[r2SCAN+U] K2HgUI6 (R3): μ_U = 2.10 μ_B
[r2SCAN+U] Cs2LiPuI5 (Cmc21): μ_Pu = 5.67 μ_B
[r²SCAN] Ba5GaSi2 (I4/mcm): μ_Ga = 0.52 μ_B
[r²SCAN] Na3LiCr2S6 (C2/m): μ_Cr = 2.51 μ_B
[r²SCAN] CoPdSe4 (P21/c): μ_Co = 1.59 μ_B, μ_Pd = -0.10 μ_B
[r2SCAN+U] CrVWO6 (P-31c): μ_Cr = 2.41 μ_B, μ_V = 1.59 μ_B, μ_W = 0.06 μ_B
[r2SCAN+U] Sr4CrRe2O12 (R-3m): μ_Cr = 2.28 μ_B, μ_Re = -0.19 μ_B
[r2SCAN+U] K3Ca2PuO6 (C2/m): μ_Pu = 2.82 μ_B
[r²SCAN] ZrFeIr4Zn2 (P4/mmm): μ_Zr = -0.06 μ_B, μ_Fe = 3.40 μ_B, μ_Ir = 0.27 μ_B
[r²SCAN] Y2Ni3PtSi4 (P-4m2): μ_Pt = 0.12 μ_B
[r2SCAN+rVV10] KPu3Cl8 (Pm-3m): μ_Pu = 5.32 μ_B
[r²SCAN] KTiS2 (R3m): μ_Ti = 0.78 μ_B